Computed values

Cu atom at the [1-210]-axis symmetric tilt grain boundary on the (10-13) plane of hcp Ru, one solute atom per 0.67 nm² | RPBE (remark: the same calculation in r2SCAN missed its lab check) | minimum segregation energy over all sites, relative to a substitutional site in bulk Ru (negative if bound) -0.56 eV